DFT results

| Compound | Case | Theory | Remark | Result |
|---|---|---|---|---|
| scission of surface-bound CNH2 into surface-bound NH2 and a carbon adatom on Mo(110) | - | harmonic transition-state theory on RPBE//rev-vdW-DF2 | - | log10 of the forward rate constant in s⁻¹ (200 °C) 2.6; log10 of the forward rate constant in s⁻¹ (300 °C) 4.5; log10 of the forward rate constant in s⁻¹ (400 °C) 5.9; log10 of the backward rate constant in s⁻¹ (300 °C, per site at unit coverages) -1.6 |
| the reaction Al(N(CH3)2)* + H* → Al* + HN(CH3)2* on Al-terminated γ-TiAl(110) | - | harmonic transition-state theory on r²SCAN+rVV10//rev-vdW-DF2 | the same calculation in rev-vdW-DF2 missed its lab check on barriers; the slab's lower magnetic state isn't used | log10 of the forward rate constant in s⁻¹ (200 °C, per site at unit coverages) -5.1; log10 of the forward rate constant in s⁻¹ (300 °C, per site at unit coverages) -1.8; log10 of the forward rate constant in s⁻¹ (400 °C, per site at unit coverages) 0.6; log10 of the backward rate constant in s⁻¹ (300 °C, per site at unit coverages) 6.4 |
| the reaction CCHC(C)CH(C)O* → CCHC(C)CHO* + C* on Ru(10-11) | - | harmonic transition-state theory on RPBE//rev-vdW-DF2 | - | log10 of the forward rate constant in s⁻¹ (200 °C) 9.0; log10 of the forward rate constant in s⁻¹ (300 °C) 9.8; log10 of the forward rate constant in s⁻¹ (400 °C) 10.4; log10 of the backward rate constant in s⁻¹ (300 °C, per site at unit coverages) -1.6 |
| loss of one I atom from adsorbed SiI3 to the surface, forming SiI2* and I*, on Si-terminated MoSi2(112) in the tetragonal phase | - | harmonic transition-state theory on optB88-vdW//rev-vdW-DF2 | the same calculation in rev-vdW-DF2 missed its lab check on barriers | log10 of the forward rate constant in s⁻¹ (200 °C) 9.8; log10 of the forward rate constant in s⁻¹ (300 °C) 10.4; log10 of the forward rate constant in s⁻¹ (400 °C) 10.8 |
| the reaction Sc(CH3CH(CH2)CH3)Cl2* + H* → ScCl2* + CH3CH(CH3)CH3* on Al/Sc-terminated Al3Sc(111) | - | harmonic transition-state theory on r²SCAN+rVV10//rev-vdW-DF2 | the same calculation in rev-vdW-DF2 missed its lab check on barriers; the saddle is only one stage's, and another may be higher; DFT didn't follow the whole path | log10 of the forward rate constant in s⁻¹ (200 °C, per site at unit coverages) 4.5; log10 of the forward rate constant in s⁻¹ (300 °C, per site at unit coverages) 6.0; log10 of the forward rate constant in s⁻¹ (400 °C, per site at unit coverages) 7.0; log10 of the backward rate constant in s⁻¹ (300 °C, per site at unit coverages) 6.4 |
| elementary step CH3C(O)CHCHCHC* + O* → CH2C(O)CHCHCHC* + OH* on Rh(211) | - | harmonic transition-state theory on RPBE//rev-vdW-DF2 | the barrier may be too low, as DFT didn't follow the whole path | log10 of the forward rate constant in s⁻¹ (200 °C, per site at unit coverages) -3.3; log10 of the forward rate constant in s⁻¹ (300 °C, per site at unit coverages) -0.6; log10 of the forward rate constant in s⁻¹ (400 °C, per site at unit coverages) 1.4; log10 of the backward rate constant in s⁻¹ (300 °C, per site at unit coverages) 1.5 |
| reaction Ir(acac)(CO)2* → Ir(CO)2* + acac* on Ir(111) precovered with 2.5 acac per nm² | 1.61 nm² cell, acac: acetylacetonate | harmonic transition-state theory on RPBE//rev-vdW-DF2 | DFT didn't follow the whole path; may be too fast, as any rise to the separated fragments isn't counted; the reactant is unbound in this method, so this means little | log10 of the forward rate constant in s⁻¹ (200 °C) -10.5; log10 of the forward rate constant in s⁻¹ (300 °C) -6.5; log10 of the forward rate constant in s⁻¹ (400 °C) -3.7 |
| *Al(CH3)2Cl → *Al(CH3)2 + *Cl on theta-CuAl2(001) (Al-terminated) | - | harmonic transition-state theory on optB88-vdW//rev-vdW-DF2 | the same calculation in rev-vdW-DF2 missed its lab check on barriers | log10 of the forward rate constant in s⁻¹ (200 °C) 8.0; log10 of the forward rate constant in s⁻¹ (300 °C) 8.8; log10 of the forward rate constant in s⁻¹ (400 °C) 9.3; log10 of the backward rate constant in s⁻¹ (300 °C, per site at unit coverages) 12.4; log10 of the reaction probability per collision from the gas (300 °C) 0.0 |
| SiClF2(a) → SiClF(a) + F(a) on the Si-terminated (111) face of NiSi2 | - | harmonic transition-state theory on RPBE//rev-vdW-DF2 | - | log10 of the forward rate constant in s⁻¹ (200 °C) 0.1; log10 of the forward rate constant in s⁻¹ (300 °C) 2.3; log10 of the forward rate constant in s⁻¹ (400 °C) 3.8; log10 of the backward rate constant in s⁻¹ (300 °C, per site at unit coverages) 4.2 |
| the reaction CH3NH2* → CH3NH* + H* on Al/Rh-terminated RhAl(110) | - | harmonic transition-state theory on rev-vdW-DF2 | this method missed its lab check on barriers | log10 of the forward rate constant in s⁻¹ (200 °C) 3.5; log10 of the forward rate constant in s⁻¹ (300 °C) 5.2; log10 of the forward rate constant in s⁻¹ (400 °C) 6.3; log10 of the backward rate constant in s⁻¹ (300 °C, per site at unit coverages) 3.8; log10 of the reaction probability per collision from the gas (300 °C) -2.6 |
| decomposition of surface-bound TiI to Ti* and I* on Si-terminated C54 TiSi2 (111) | - | harmonic transition-state theory on RPBE//rev-vdW-DF2 | - | log10 of the forward rate constant in s⁻¹ (200 °C) 2.8; log10 of the forward rate constant in s⁻¹ (300 °C) 4.7; log10 of the forward rate constant in s⁻¹ (400 °C) 5.9; log10 of the backward rate constant in s⁻¹ (300 °C, per site at unit coverages) 13.1 |
| elementary step CH2CH* + O* → C2H2* + OH* on Cu(111) | - | harmonic transition-state theory on RPBE//rev-vdW-DF2 | - | log10 of the forward rate constant in s⁻¹ (200 °C, per site at unit coverages) 4.5; log10 of the forward rate constant in s⁻¹ (300 °C, per site at unit coverages) 5.9; log10 of the forward rate constant in s⁻¹ (400 °C, per site at unit coverages) 7.0; log10 of the backward rate constant in s⁻¹ (300 °C, per site at unit coverages) 2.2 |